First-principles data

Calculations on Ta8CP3 (P422, tetragonal) with r2SCAN yield an average volume per atom of 15.0 Å³ per atom.